Pb2HgSnSe4 (P2/m) by r2SCAN => average distance from the Hg site to its 6 nearest neighbors 2.948 angstrom
PbHgBr2I2 (C2/m) by r2SCAN+D3(BJ) => average distance from the Hg site to its 6 nearest neighbors 2.983 angstrom